Calculated properties

When a Ge dangling bond (backed by three O) near the interface of nitrided GeO2 on Ge(001) (5.1 Å into the amorphous GeO2 from interface 1, total charge 0, reaction: Ge• + H2O → Ge-OH + H) is calculated with DFT-HSE06 (remark: one path at one site in one model; the released atom ends up bonded, not free; an end point may not be fully relaxed; not checked against measurements), the relative energy of the initial state (zero: separated neutral dangling bond and H$_{2}$O gas molecule) is -0.13 eV.